Calculated properties

With r2SCAN, we obtain for SrCu2B2O6 (space group I4/mcm) (remark: not the ground state) a theoretical largest gap near E$_{F}$ of 1.083 eV and a theoretical gap between the highest occupied and lowest unoccupied levels of 1.052 eV.
With r²SCAN+rVV10, we obtain for a free-standing 2D crystal of CoSeBr (space group C2/m) (layer count 2) a m$_{h}$* (harmonic average over directions) of 1.966 m_e.
Calculations on the (100) surface of YPdAs2 (space group P4/nmm) (12.0 Å film) with HSE12s yield a DOS within ~0.2 eV of E$_{F}$ of 0.407 states/eV per atom.
With r2SCAN, we obtain for the strontium palladium copper arsenide Sr$_{2}$PdCuAs$_{2}$ (space group P-6m2) a unit-cell edge length a of 4.263 Å, a c lattice constant of 8.801 Å, a density of 5.936 g cm⁻³, a mean distance to the closest neighbouring atom of 2.739 Å and a shortest interatomic contact of 2.461 Å.
Calculations on intermetallic WRh$_{2}$ (space group Pnma) with PBEsol yield a DOS within ~0.4 eV of E$_{F}$ of 0.566 states/eV per atom.
With PET-OMat-S (machine-learned potential), we obtain for the neutral point defect Ag$_{\mathrm{Ga}}$ (5-fold site) in strontium silver gallium germanide Sr$_{2}$AgGa$_{3}$Ge$_{4}$ (space group P-4m2) (30-atom simulation cell, with respect to the elemental phases) an E$_{f}$ of -0.04 eV.
With r2SCAN, we obtain for TbGa2 (space group P6/mmm) a DOS within ~0.2 eV of E$_{F}$ of 0.894 states/eV per atom, a mean magnitude of the group velocity on the Fermi surface of 2.858 10⁵ m/s, an electron spin polarization in an energy window around E$_{F}$ of -61.38 % and a maximum atom-resolved spin moment of 6.022 μB.
With HSE06, we obtain for the (100) face of intermetallic FeCo$_{2}$Pt (space group I-4m2) (5.4 Å thick) a work function φ of 4.31 eV.
Calculations on the (10-10) face of intermetallic PtNi$_{2}$Al$_{3}$ (space group P-3m1) (10.8 Å thick) with HSE06 (remark: doubtful: it includes the strain energy of another functional's geometry) yield a surface energy γ of 1.89 J/m2.
With LDA, we obtain for the point defect Bi$_{\mathrm{Ti}}$ in delta′-dititanium nitride (space group I4$_{1}$/amd) (1 out of 20) (remark: doubtful: it includes the strain energy of another functional's geometry) a substitution energy of 5.51 eV.
With HSE06, we obtain for a neutral Rh-on-Pd antisite in RuRh6Pd (space group P4/mmm) (32-atom cell) a DOS within ~0.4 eV of E$_{F}$ of 0.890 states/eV per atom.
Calculations on the neutral point defect V$_{\mathrm{S}}$ in ScAsS (space group P4/nmm) (48-atom supercell) with r2SCAN yield a mean outward NN displacement Δr around the defect of 0.131 Å and a maximum host-atom displacement Δr$_{max}$ of 0.132 Å.
With HSE06, we obtain for a neutral Pd-on-Co antisite in CoPdGe4 (space group R-3m) (24-atom cell, from the pure elements) (remark: doubtful: it includes the strain energy of another functional's geometry) an E$_{f}$ of -0.48 eV.
Calculations on the neutral point defect As$_{\mathrm{Pd}}$ (10-fold site) in calcium palladium arsenide Ca$_{2}$Pd$_{6}$As$_{3}$ (space group P31m) (33-atom supercell) with r²SCAN+SOC yield a DOS within ~0.4 eV of E$_{F}$ of 0.343 states/eV per atom.
With LDA, we obtain for the (110) face of intermetallic VPd$_{2}$Au$_{2}$ (space group I4/mmm) (7.8 Å thick) a work function φ of 5.28 eV.
Calculations on the (110) face of SrV$_{2}$O$_{6}$ (strontium metavanadate) (space group C2/m) (13.4 Å thick) with r2SCAN (remark: doubtful: the cells may differ in a second way, such as a distortion that only some of them made, so their differences needn't come from the stated change) yield a surface energy γ of 0.57 J/m2.